First-principles data

1st intermediate of aq. Ga-Sb cleavage by H₃PO₄ (GaCl₂(H₂O)-SbH₂, cluster model for GaSb), 3 further explicit waters, etchant at 1 mol/L, a path on which the metal first binds the new group; at this point: with the bond whole and a new group other than water on the metal by B3LYP-D4/C-PCM => Ga–Sb distance to the leaving group 2.623 Å